{"compound": "vanadium chromium tin carbide VCrSnC", "space_group": "P-3m1", "method": "MS-B86bl", "DOS within ~0.4 eV of E_F [states/eV per atom]": 0.645, "spin polarization around the Fermi energy [%]": 15.31, "highest spin moment of any atom [Bohr magnetons]": 1.475}
{"compound": "NiIn2", "space_group": "I4/mcm", "method": "vdW-DF3-opt1", "DOS within ~0.4 eV of E_F [states/eV per atom]": 0.474}